Computed values

Formula & System & Method & Remark & Result \\
\hline
surface reaction Mo(CH$_2$CHCH$_2$)$_3$_ads → Mo(CH$_2$CHCH$_2$)$_2$_ads + CH$_2$CHCH$_2$_ads over Mo(110) & - & r²SCAN+rVV10//rev-vdW-DF2 & the same calculation in rev-vdW-DF2 missed its lab check & energy barrier for the surface reaction from the adsorbed initial state 0.07 eV \\
In-Ga-Zn oxide (amorphous, 1:1:4 metal atomic ratio) & Zn atom (bonded to 4 O at 1.93 to 2.05 Å), defect-free, quenched sample 2 & r2SCAN & such values missed their lab check; a learned potential made the glass & QCC C_Q for Zn-67 -17.4 MHz; EFG asymmetry parameter η 0.39 \\
Si$_{0.5}$Ge$_{0.5}$(001)-2×1 with H surface coverage, in-plane lattice constant fixed to that of Si (ε = −2.0%) & reaction SiCl2(g) + H* → SiHCl2* (insertion in a surface bond) at a surface Si atom, 2.36 nm² cell & transition-state theory on HSE06-D3(BJ)//r²SCAN+rVV10 & not checked against measurements; one random arrangement of the alloy & log10 r (r in s⁻¹ per free site), from the gas phase at 1 Torr and 400 °C 2.2; log10 r (r in s⁻¹ per free site), from the gas phase at 1 Torr and 600 °C 2.0; log10 r (r in s⁻¹ per free site), from the gas phase at 1 Torr and 800 °C 2.0; log10 r (r in s⁻¹ per free site), from the gas phase at 1 Torr and 1000 °C 2.0; lg(k/s⁻¹), adsorbed state → TS, at 400 °C 6.5; lg(k/s⁻¹), adsorbed state → TS, at 600 °C 7.8 \\
B_Co defect at a site 1.9 Å under the (0001) surface of ferromagnetically ordered Co & - & BEEF-vdW on rescaled rev-vdW-DF2 geometries & the same calculation in rev-vdW-DF2 missed its lab check on pure metals & ΔE for host + BH$_3$(g) → host with B replacing one Co + 3/2 H$_2$(g) + Co(s, ferromagnetic) 0.28 eV; E$_{segr}$ from a like site at 4.0 Å depth to this site (negative if exothermic) 0.07 eV \\
the second transition state in the aqueous cleavage of the Si-Si bond of Si(OH)F-Si on an edge of a ten-atom cage cut from silicon and capped with H, as on a (100) face (a cluster model of silicon) by OH⁻ & 3 further explicit waters, etchant at 1 mol/L, associative path; at this point: Si-Si breaks & B3LYP-D4/C-PCM & - & Si–Si(leaving group) distance 3.004 angstrom; magnitude of the unstable-mode frequency 63 1/cm \\
the transition state of the gas-phase oxidative addition Ru(CH2CHCHCH2)(CO)2 + SiH2Cl2 → RuH(CH2CHCHCH2)(SiHCl2)(CO)2 & singlet path, step 2 of 2 & ωB97X-D3(BJ) & - & abs(ν$_{imag}$) 375 1/cm; r(C–Si) for the extra bond linking the two reactants 2.68 angstrom; Mayer bond order (MBO) of the additional C–Si bond linking the reactants 0.23; net Hirshfeld charge on the first reactant moiety 0.22 e \\
phosphosilicate glass (PSG) with P:Si = 1:8 (Si$_{32}$P$_4$O$_{74}$ model) & one NH3 molecule, at one cell's bottleneck, in a ring of 8 Si, 1 P and 9 O atoms, centred 1.62 Å from the nearest atom of the undisturbed glass, closest contact N to Si 1.88 Å & PBE0-D3(BJ) on r²SCAN+rVV10 geometries & not checked against measurements; the glass is a bond-switching model; a lower path may be missing & gas permeation barrier, taken as the maximum insertion energy along the easiest path through the glass with respect to the free gas 0.36 eV; energy barrier for diffusion along the easiest path through the glass (highest point minus lowest-energy site) 1.09 eV \\
low-density a-InGaZnO$_4$ (ρ = 4.75 g/cm³) & O atom (bonded to 2 In and 1 Ga; 3.60 Å from the defect) at an O vacancy holding one H (charge -1; as H on metal; the missing O was bonded to 3 In; nearest metals In at 2.0 Å, In at 2.6 Å, In at 2.9 Å, Zn at 3.1 Å and In at 3.6 Å) & r2SCAN & not checked against measurements; a learned potential made the glass; metals trap two of the electrons, and in HSE06 such forms are almost never as stable as charge +1; without the cell's charged background, about 0.2 eV higher per unit of positive charge; with the core hole its sign may differ & ΔE$_B$(O 1s, initial state) with respect to the pristine-film O average 0.07 eV; initial-state ΔBE(O 1s) vs. the same atom without the defect 0.17 eV \\
amorphous WO3 with 4.1 OH per nm² (a model of tungsten's native oxide) & reaction O-H* + MoO2Cl2 → O-MoO2Cl* + HCl at a full inhibitor layer of ethanol (bound by EtOH + OH* → C2H5O* + H2O; 3.4 per nm²), 1.46 nm² cell, gas at 10 Pa & transition-state theory on rev-vdW-DF2//r²SCAN+rVV10 & not checked against measurements; one patch of a glass that a learned potential made; with estimated vibrations & Arrhenius activation energy of the reaction from the adsorbed state at 400 °C 1.07 eV; log k (base 10, k in s⁻¹) for the surface reaction from the adsorbed state at 400 °C 5.2; log10 k$_r$ (reverse reaction, k$_r$ in s⁻¹) at 400 °C 10.4; log10 of the reactive uptake coefficient at 400 °C -7.6 \\
clean (111) facet of Cu & reaction MoO2Cl2 → MoO2Cl* + Cl*, 0.88 nm² cell, gas at 10 Pa & transition-state theory on rev-vdW-DF2//r²SCAN+rVV10 & this method missed its lab check on sticking probabilities & Arrhenius activation energy of the reaction from the adsorbed state at 250 °C 0.12 eV; log k (base 10, k in s⁻¹) for the surface reaction from the adsorbed state at 250 °C 11.0; log10 k$_r$ (reverse reaction, k$_r$ in s⁻¹) at 250 °C 7.9; log₁₀ of the forward reaction rate per surface site (s⁻¹) at 250 °C, back reaction ignored 4.2 \\
Si(SiH$_3$)(OH)$_2$-SiH$_3$ + HF$_2$⁻ + NH$_4$⁺ (aqueous Si–Si cleavage, Si cluster model) & 3 further explicit waters, etchant at 1 mol/L, its parts already together, associative path & LC-ωPBE-D3(BJ)/SMD//B3LYP-D4 & this method missed its lab check; the change with temperature is unreliable & log10 of the pseudo-first-order Eyring rate constant per bond in s⁻¹ at 80 °C and 1 mol/L preassociated etchant 0.4 \\
Pca2₁ Hf$_{0.5}$Zr$_{0.5}$O$_2$ with 6.25% Ti on the cation sites & (001) film at -1% biaxial strain, one quasi-random Hf15Zr15Ti2O64 cell & r2SCAN & not checked against measurements & one third of the trace of the static dielectric tensor at fixed strain 25.0; out-of-plane static relative permittivity of the film, strain-clamped 26.6; mean optical dielectric constant 5.00; ε$_{aa}$(0) at fixed strain, a being the long axis 21.6; static dielectric constant along b at fixed strain 26.8; static relative permittivity ε$_r$ along the polar c-axis at constant strain 26.6 \\
the gas-phase ligand exchange BCl3 + SiH4 → BHCl2 + SiH3Cl & - & transition-state theory with Eckart tunneling on ωB97M-V//ωB97X-D3(BJ) & not checked against measurements & log10 of the reaction efficiency k/k$_{coll}$ at 100 °C in the high-pressure limit -17.6; log10 of the reaction efficiency k/k$_{coll}$ at 200 °C in the high-pressure limit -14.7; log10 of the reaction efficiency k/k$_{coll}$ at 300 °C in the high-pressure limit -12.7; log10 of the reaction efficiency k/k$_{coll}$ at 400 °C in the high-pressure limit -11.4 \\
silicon (100) surface in the 2×1 reconstruction with one chlorine atom bonded to each dimer atom & I atom (bonded to Si of the surface) of reacted HfI4 (split into ClHfI3 (with Cl from the slab, with no bond to the surface) and I (on Si)), coverage 0.85 per nm² & r²SCAN on r²SCAN+rVV10 geometries & other products may be lower & Q$_{Bader}$ of I (ground state) -0.47 e; net Bader charge of the core-ionized iodine atom, core-hole charge included 0.10 e; Bader electrons gained by the adsorbate upon core-hole creation (overestimates the charge transfer) 0.36 \\
the aqueous cleavage of the Si-Si bond of SiH(SiH3)2-SiH3 (a cluster model of silicon) by NH3 & 3 further explicit waters, etchant at 1 mol/L, direct path with no adduct & ωB97M-V/SMD//B3LYP-D4 & this method missed its lab check; the change with temperature is unreliable & Gibbs free energy of activation ΔG‡ at 80 °C for the greatest climb from the reactants or any previously reached minimum 159.1 kJ mol⁻¹; log10 of the Eyring rate constant per bond (s⁻¹) at 80 °C and 1 M etchant -10.7 \\
polar Pca2₁ HfO$_2$ containing Mg on 3.12% of cation sites together with compensating O-site vacancies on 1.56% of O sites & (111) film at -3% biaxial strain, one quasi-random Hf31MgO63 cell & r2SCAN & not checked against measurements & a-axis length 5.171 angstrom; unit-cell edge b 4.984 angstrom; lattice constant c 5.024 angstrom \\